Within DFT (r2SCAN), O35 Pb4 Sr11 Ti10 [P1] is found to have a formation energy of -3.10 eV/atom.
Within DFT (r2SCAN), CaZr(BO3)2 [R-3] is found to have a formation energy of -3.17 eV/atom.
Sr5O2(AsO3)(AsO4) [P21] was studied in HSEsol, where its formation energy equals -2.47 eV/atom.
Within DFT (r2SCAN), Ba3 H9 La1 [P3m1] is found to have a formation energy of -0.62 eV/atom.
Within DFT (r2SCAN), Fe3 Ni1 Zr2 [P1] is found to have a formation energy of -0.22 eV/atom.
SrTh(BO3)2 [Pmc21] was studied in hybrid DFT (HSE06), where its formation energy equals -3.15 eV/atom.
Within r²SCAN+rVV10, Li2 Mg1 Sb1 Se4 Tl1 [Cm] is found to have a formation energy of -0.94 eV/atom.
NaPrTe2 [I41/amd] was studied in r²SCAN+rVV10, where its formation energy equals -1.56 eV/atom.
Ho1 P2 Rh2 [P4/nmm] was studied in DFT (r2SCAN), where its formation energy equals -1.19 eV/atom.
Within DFT (r2SCAN), H6 Mg1 S14 Sc8 Se2 [C2] is found to have a formation energy of -1.51 eV/atom.
Within DFT (r2SCAN), Ag1 Al1 Cd2 O4 [I-42m] is found to have a formation energy of -1.63 eV/atom.
InAl3S6 [R3m] was studied in HSE06+D3, where its formation energy equals -1.07 eV/atom.
Within vdW-DF-cx, Ga1 Ge1 Se1 [R-3m] is found to have a formation energy of -0.35 eV/atom.
Ba6 Ca1 F12 I2 [P-6] was studied in DFT (r2SCAN), where its formation energy equals -3.86 eV/atom.
Within vdW-DF-cx, H2 O6 Sc2 Se1 Y2 [Cmmm] is found to have a formation energy of -2.79 eV/atom.
cubic perovskite rubidium niobate was studied in DFT (PBEsol), where its formation energy equals -2.52 eV/atom.
nickel(II) stannate [R3c] was studied in r²SCAN+U, where its formation energy equals -1.65 eV/atom.
Within r²SCAN+rVV10, Be3 C4 Mg1 O12 [C2] is found to have a formation energy of -2.10 eV/atom.
Within r²SCAN+rVV10, Co1 I2 Sb1 Sc2 [R3m] (ISPIN = 1) is found to have a formation energy of -1.04 eV/atom.
Within r²SCANh, Bi4Ge5RuO18 [P1] is found to have a formation energy of -1.52 eV/atom.
Ba2 S8 W3 [P321] was studied in r²SCAN+rVV10, where its formation energy equals -1.27 eV/atom.
Ir3 Os3 Re1 [R3m] was studied in DFT (r2SCAN), where its formation energy equals -0.06 eV/atom.
Cs3 Ga3 S4 Te2 [C2/c] was studied in DFT (r2SCAN), where its formation energy equals -1.11 eV/atom.
Li3 Mg1 O5 Ta1 [P-1] was studied in DFT (PBEsol), where its formation energy equals -2.60 eV/atom.
Within DFT (r2SCAN), Al1 Mg2 Pt1 [P6_3/mmc] is found to have a formation energy of -0.76 eV/atom.
Within DFT (r2SCAN), Ni1 O4 Zn2 [P4_122] is found to have a formation energy of -1.34 eV/atom.
As1 La1 Te1 Zn1 [P3m1] was studied in r²SCAN+rVV10, where its formation energy equals -1.11 eV/atom.
trivanadium heptaoxide [Pmmn] was studied in DFT (r2SCAN), where its formation energy equals -2.49 eV/atom. Experiment gives V3O7 (C2/c) a formation enthalpy of -2327.9 kJ/mol (298 K).
Pd2S [P-3m1] was studied in DFT (r2SCAN), where its formation energy equals -0.19 eV/atom.
Ba1 Cu9 Ge4 [I4/mcm] was studied in DFT (r2SCAN), where its formation energy equals -0.16 eV/atom.
Ge1 O12 Pb2 Se4 [P2_1/c] was studied in DFT (r2SCAN), where its formation energy equals -1.13 eV/atom.
C4 Sc1 V4 [I4/m] was studied in DFT (r2SCAN), where its formation energy equals -0.66 eV/atom.